Computed values

HSE run on La2Ni2Ga (space group Immm), same cell size and shape as Y2Ni2Ga finished: density of states within about 0.2 eV of the Fermi energy = 0.500 states/eV per atom